{"compound": "orthorhombic SrMg₅Zn₂", "space_group": "#71", "method": "r2SCAN meta-GGA", "imaginary dielectric function ε2 (interband only) at 0.5 eV": 60, "imaginary dielectric function ε2 (interband only) at 0.75 eV": 41, "imaginary dielectric function ε2 (interband only) at 1 eV": 28, "imaginary dielectric function ε2 (interband only) at 1.25 eV": 26, "imaginary dielectric function ε2 (interband only) at 1.5 eV": 28, "imaginary dielectric function ε2 (interband only) at 2 eV": 15}
{"compound": "tetragonal La₆PdCu", "space_group": "#139", "method": "r2SCAN meta-GGA", "remark": "metallic, and in good metals electrons carry most of the heat", "ratio of bulk to shear moduli (K/G)": 2.16, "longitudinal acoustic velocity [km/s]": 3.01, "S-wave velocity VS [km/s]": 1.61, "average sound velocity [km/s]": 1.80, "Debye temperature [K]": 170, "κ_min [W/(m K)]": 0.35}
{"compound": "triclinic Nd₂Co(SO₄)₂(TeO₃)₂", "space_group": "#2", "method": "r2SCAN+U shifted to the HSE06 gap", "n at 589 nm along the indicatrix axis 32° from the crystallographic c axis": 1.78, "index of refraction at 589 nm along a principal axis tilted 58° from b": 1.85, "refractive index at 589 nm for light polarized at 27° to a": 1.87}
{"compound": "orthorhombic TaW₃Mo₄", "space_group": "#47", "method": "r2SCAN meta-GGA", "calculated E_gap with SO coupling [eV]": 0.00}